DFT results

Q: What does HSE06 hybrid DFT give for Sr substituting for La (10-fold site) in La3Ir2 in R-3 (5.56% Sr)?
A: The density of states within about 0.4 eV of the Fermi energy is 0.591 states/eV per atom.

Task: estimate the DFT (PBEsol) result for Mg substituting for Ca in Ca2Ru2O7 in Fd-3m (1 in 8).
Answer: density of states within about 0.4 eV of the Fermi energy 0.579 states/eV per atom

Q: What does DFT (PBEsol) give for Ge substituting for Al (next to 4 Rh and 4 Ru) in RuRhCoAl3 in P4mm (1 in 12)?
A: The density of states within about 0.4 eV of the Fermi energy is 0.377 states/eV per atom.

Task: estimate the r2SCAN meta-GGA result for the point defect $\mathrm{Ru_{Co}}$ in LaCoC$_{2}$ in Amm2 (1 out of 8).
Answer: density of states within about 0.4 eV of the Fermi energy 0.420 states/eV per atom